Calculated properties

a-InGaZnO₄ (low density, 4.75 g/cc), Ga atom (bonded to 4 O; 3.69 Å from the defect) at an O vacancy (charge +2; the missing O was bonded to 1 In and 2 Ga; nearest metals In at 2.5 Å, Ga at 2.6 Å, Ga at 2.8 Å, Zn at 3.3 Å and Zn at 3.3 Å) by r²SCAN (remark: not checked against measurements; a learned potential made the glass; without the cell's charged background, about 0.2 eV higher per unit of positive charge; with the core hole its sign may differ) → initial-state Ga 1s binding energy relative to the average for gallium in the defect-free film 0.09 eV, initial-state Ga 1s core-level binding energy shift relative to the same atom in the defect-free structure 0.25 eV